First-principles data

Task: estimate the HSE06 result for Cr substituting for Ti in rutile (titanium dioxide) (μ_tot(q = +2) = 0 μB, μ_tot(q = +1) = 1 μB) (remark: a lower electronic state was found; depends on the cell's size; such values missed their lab check).
Answer: free-to-bound emission linewidth at 0 K (electron capture in charge state +2) 0.51 eV

Task: estimate the r2SCAN result for Fe on B's site in BN (F-43m) (net spin 5 μB at charge 0 and 4 μB at charge -1) (remark: such values missed their lab check).
Answer: free-to-bound emission linewidth at 0 K (electron capture in charge state 0) 0.54 eV and FWHM at 0 K of the luminescence from hole capture by a centre of charge -1 0.53 eV